DFT results

Ti$_2$Pd$_3$/Ga$_2$AsSb(110) interface
functional: r2SCAN with HSE06 band edges
remark: this method failed its lab check
electron barrier: 0.11 eV
hole barrier: 0.30 eV

Nb$_5$Sb$_4$/SiGe(110) interface
functional: r2SCAN with HSE06 band edges
remark: this method failed its lab check
electron barrier: 0.70 eV
hole barrier: 0.33 eV

Ga(010) on BN(0001) (layered boron nitride structure)
functional: r2SCAN+rVV10 with HSE06 band edges
electron barrier: 3.37 eV

Ti5Si3 on Si(001), with segregated Al
functional: r2SCAN with HSE06 band edges
remark: this method failed its lab check
electron barrier: 0.33 eV
hole barrier: 0.79 eV